Computed values

crystal, space group, system, theory, remark, result
cubic yttrium oxide, -, "Si_Y-Zr_Y complex, in its lowest form at each charge", DFT-HSE06, the pair may not be bound; its two charges lie on unlike sites or axes; not checked against measurements, "CTL (+2/0) referenced to the valence band edge, cell volume changed hydrostatically by -1.5% 4.425 eV; CTL (+2/0) referenced to the valence band edge, cell volume changed hydrostatically by +1.5% 4.299 eV; charge transition level ε(+2/0) relative to the VBM at -2% biaxial strain in the (001) plane, most favorable defect orientation 4.409 eV; charge transition level ε(+2/0) relative to the VBM at +2% biaxial strain in the (001) plane, most favorable defect orientation 4.219 eV; ε(+2/0) − E_VBM for the lowest-energy orientation under [110] uniaxial stress at -1% strain 4.340 eV; ε(+2/0) − E_VBM for the lowest-energy orientation under [110] uniaxial stress at +1% strain 4.321 eV"
Si–Si bond oxidation in Si(SiH3)(OH)2-SiH3 (Si cluster model) by aqueous ClO⁻, -, "3 further explicit waters, etchant at 1 mol/L, one-step oxidation", DLPNO-CCSD(T)/CBS//B3LYP-D4 plus ωB97M-V/SMD solvation, "this method missed its lab check; the change with temperature is unreliable; only the oxidant's O transfer was searched, and its Cl transfer may be much faster", common logarithm of the transition-state theory (TST) rate per bond per second in 1 molar etchant at 80 °C 4.6
α-AlF3(11-20) surface, -, "reaction Al(HCOO)* + 2 F* → Al vacancy + AlF2(HCOO)(g) at a top Al atom (originally bonded to 5 F), 1.39 nm² cell", r²SCAN+rVV10, not checked against measurements, energy cost of releasing the etch product from the surface into the gas phase 4.83 eV
H2O* → OH* + H* on Mo(110) already carrying 6.2 × 10¹⁴ I adatoms/cm², -, 1.12 nm² cell, optB88-vdW//rev-vdW-DF2, the same calculation in rev-vdW-DF2 missed its lab check on clean surfaces' barriers; any barrier to entering the layer is left out, TS energy vs. gas-phase reactant 0.14 eV
a-InGaZnO (In:Ga:Zn = 4:1:1), -, "In atom (bonded to 6 O; 3.89 Å from the defect) at an O vacancy (charge +2; the missing O was bonded to 3 In and 1 Ga; nearest metals Ga at 2.3 Å, In at 2.6 Å, In at 2.6 Å, In at 2.6 Å and Zn at 2.7 Å)", LAK on r²SCAN geometries, "such values missed their lab check, which had only other elements; a learned potential made the glass", ¹¹⁵In quadrupolar coupling constant C_Q -264 MHz
alpha-Al2O3, R-3c, "Cl on O's site next to Mg on Al's site, charge 0, atom: Cl with 3 Al at 2.12 to 2.24 Å, 1 Mg at 2.29 Å and 5 O at 2.70 to 2.71 Å, part of the defect", PBEsol ΔSCF on r²SCAN geometries, "such values missed their lab check, which had only other elements", Cl 2p BE shift referenced to the chlorine-on-oxygen defect with charge +1 -0.65 eV
vapor-phase conversion of WH3(O)F and AlH3 into WH4(O) and AlH2F by exchange of ligands, -, -, ωB97M-V//ωB97X-D3(BJ), not checked against measurements, "ΔH_r(T = 298 K) 9.0 kJ/mol; Δ_rG(100 °C, 1 bar) 2.4 kJ/mol; Δ_rG(200 °C, 1 bar) 0.7 kJ/mol; Δ_rG(300 °C, 1 bar) -1.0 kJ/mol; Δ_rG(400 °C, 1 bar) -2.7 kJ/mol"
hydrogen interstitial defect in amorphous In-Ga-Zn oxide of metal composition In:Ga:Zn = 1:1:4, -, 156-atom sample no. 4, DD-PBE0 + transition-state theory with r²SCAN prefactors, "a learned potential made the glass; the activation energy is too high, to judge by measurements", "lg(D / cm² s⁻¹) at 100 °C, Fermi level at E_C, with trapping at charge -1 -25.2; lg(D / cm² s⁻¹) at 200 °C, Fermi level at E_C, with trapping at charge -1 -20.2; lg(D / cm² s⁻¹) at 300 °C, Fermi level at E_C, with trapping at charge -1 -16.9"